Computed values

Task: estimate the HSE12 result for Sr2ZnGa2 (010) (C2/m, No. 12) (4.7 Å thick film) (remark: doubtful: it includes the strain energy of another functional's geometry).
Answer: γ_surf 0.66 J m⁻²